Calculated properties

Crystal & Space group & Case & Method & Result & experimental value \\
\hline
HfW2MoN4 & P3m1 & +1.5% shear strain between [1-100] and [11-20] & DFT (PBE) & mean distance to the nearest neighbour 2.195 Å; shortest distance from Hf to its first shell of neighbours 2.260 Å; longest distance from Hf to its first shell of neighbours 2.283 Å & - \\
TiPtSi2 & Pmn21 & +1.5% biaxial strain in the (001) plane & DFT (PBE) & density of states within about 0.2 eV of the Fermi level 0.451 states/eV per atom; energy relative to the unstrained cell 4.694 meV/atom; mean in-plane stress, positive in tension 3.430 GPa & - \\
ordered Ba₀.₅Sr₀.₅TiO₃ & P4mm, tetragonal & +3% biaxial strain parallel to (001) & DFT (PBEsol) & lowest optical phonon at the zone centre (negative if imaginary) -257.6 cm⁻¹; mean electronic relative permittivity 6.638; long-wavelength refractive index (mean over directions) 2.576 & Ba0.5Sr0.5TiO3 (alloy, Pm-3m): electronic permittivity 5.43 (298 K, square of refractive index, film deposited at 25% OMR, refractive index squared), refractive index 2.45 (film, at 470 nm, 298 K) \\
Pb₂FeNbO₆ & Fm-3m, cubic & FM & HSE06 hybrid DFT & largest spin moment on one atom 0.848 μB & PbFe0.5Nb0.5O3 (alloy, rhombohedral perovskite, R3): ordered moment 0.8 μB (polycrystal, for Fe, 77 K, neutron diffraction) \\
ZnGeN₂ & Pmc2₁, orthorhombic & - & DFT (PBEsol) & density 6.071 g/cm³; mean distance to the nearest neighbour 1.911 Å & - \\
ordered Ge₀.₅Si₀.₅C & P3m1, trigonal & P3m1 ordered phase, 38% dissimilar pairs & GFN1-xTB (tight binding) & energy relative to the P3m1 order with 25% unlike pairs -5.375 meV/atom & - \\
NbSi₂ & P6/mmm, hexagonal & - & DFT (PBEsol) & density 5.708 g/cm³; mean distance to the nearest neighbour 2.556 Å; lattice constant a 4.360 Å; lattice constant c 2.635 Å; shortest distance from Nb to another atom 2.635 Å & NbSi2 (P6222): density 5.7 g/cm³ (X-ray) \\
TaVS₅ & I4mm, tetragonal & pressurized to 1.5 GPa & DFT (PBEsol) & change in volume -2.656 % & - \\